Simulation summary

compound  case  method  remark  reacting H-C distance at the transition state [Å]  reacting Y-O distance at the transition state [Å]  reacting O-H distance at the transition state [Å]  reacting Y-C distance at the transition state (shortest of 5) [Å]  reacting Y-C distance at the transition state (longest of 5) [Å]
amorphous HfO$_2$ surface with an OH density of 6.7 nm⁻²  reaction O-H* + Y(MeCp)3 → O-Y(MeCp)2* + MeCpH (Y(MeCp)3 = tris(methylcyclopentadienyl)yttrium) at a full inhibitor layer of (dimethylamino)trimethylsilane (bound by SiMe3(NMe2) + H* → SiC3H9* + C2H7N; 2.5 per nm²), less one molecule per cell,, 1.19 nm² cell  r²SCAN+rVV10  one patch of a glass that a learned potential made  1.35  2.34  1.33  2.69  4.03